Simulation summary

MgBe2O3 [Cmc2_1] by r2SCAN0 => magnetization M 0.00 μ_B/atom
ordered Hg0.5Cd0.5Se [P3_221] by r2SCAN+rVV10 => magnetization M 0.00 μ_B/atom
KNiCoTe2 [I-4m2] by r2SCAN+rVV10 => magnetization M 0.00 μ_B/atom
VMnNi6 [Fm-3m] by r2SCAN+rVV10 => magnetization M 0.62 μ_B/atom